Zr3Rh5Si2 [No. 127]
functional: DFT-r2SCAN
ε1 at 633 nm: 8.2
Im(ε) at 633 nm: 18

YCo2Sn2 [No. 11]
functional: DFT-r2SCAN
modulus of elasticity in shear: 25.8 GPa
Young modulus: 70.4 GPa
Poisson's ratio ν: 0.36
D_calc: 7.62 g/cm3
bulk modulus −V(∂P/∂V): 85.5 GPa
universal anisotropy: 0.93